Simulation summary

According to HSE12s, NiAl (Pmmn) (remark: without LO-TO splitting) has a highest zone-center phonon of 352 cm-1.